{"compound": "cubic Se4TaTl3", "space_group": "#217", "method": "DFT-r2SCAN", "energy of formation [eV per atom]": -0.71}
{"compound": "wurtzite MgSe", "space_group": "P63mc", "system": "(21-30) surface", "method": "r²SCAN+rVV10", "surface energy [J/m²]": 0.61}
{"compound": "cryolite-type ErF6K3", "space_group": "#14", "method": "DD-r²SCANH", "remark": "4f levels left out", "excess of the least direct gap over the band gap by DD-r2SCANH [eV]": 0.10}
{"compound": "TbTaO4", "space_group": "I41/a", "method": "r²SCAN (on a learned potential's structures, which DFT didn't relax again where its forces were small, with any size correction from that potential's own relaxations)", "migration barrier for interstitial Cu along the easiest path [eV]": 0.898}
{"compound": "Ta2Be3", "space_group": "P-3m1", "method": "DFT-r2SCAN", "volume [Å³ per atom]": 12.3}
{"compound": "monoclinic BaF5Sc", "space_group": "#15", "method": "DFT-r2SCAN", "energy of formation [eV per atom]": -4.24}
{"compound": "cubic CoP3", "space_group": "#204", "method": "DFT-r2SCAN", "density [g/cm³]": 4.44, "energy above competing phases [meV/atom]": -120, "cohesive energy [eV/atom]": 4.23, "states at Fermi level [per eV per atom]": 0.02, "experimental value": "density 4.41 g/cm³ (skutterudite, 298 K, X-ray density)"}
{"compound": "orpiment (As2S3)", "method": "r²SCAN+D4", "shear modulus [GPa]": 13, "Young's modulus [GPa]": 31, "experimental value": "As2S3 (amorphous, glass): shear modulus 6.48 GPa, Young's modulus 15.8 GPa"}
{"compound": "La4Ti3O12", "space_group": "R-3", "system": "(0001) surface", "method": "DD-RSH-CAM, as a correction to r²SCAN+rVV10", "ionisation energy by DD-RSH-CAM [eV]": 6.64, "electron affinity by DD-RSH-CAM [eV]": 1.16}
{"compound": "monoclinic Bi5CdLi6", "space_group": "#10", "method": "r²SCAN+rVV10", "net moment [μB per atom]": 0.00}
{"compound": "rhombohedral C2Zr3", "space_group": "#166", "system": "dilute Na impurity", "method": "DFT-r2SCAN", "heat of solution of Na [eV]": 3.17, "heat of solution of Na at saturation [eV]": 3.17, "change of volume by one atom of Na [Å³]": 3.1}
{"compound": "Ru2SeS3", "space_group": "P21", "method": "DFT-r2SCAN", "bulk modulus [GPa]": 172}
{"compound": "AgAlP2Se6", "space_group": "C2", "system": "(001) surface", "method": "r²SCAN+rVV10", "ionization potential [eV]": 5.60}
{"compound": "tetragonal CuNa2Se4Ta", "space_group": "#111", "method": "a fit to the RPA's screening (on r²SCAN's bands)", "inverse range of the screening [Å⁻¹]": 1.05}
{"compound": "monoclinic AgCdInS3", "space_group": "#9", "system": "carriers: holes", "method": "HSE06 with spin-orbit coupling where it matters, averaged at 300 K, over all directions", "mean hole mass in HSE06 [mₑ]": 1.33}
{"compound": "tetragonal Ca2Cs3F7", "space_group": "#139", "method": "r²SCAN+rVV10", "shear modulus [GPa]": 20, "Young's modulus [GPa]": 53}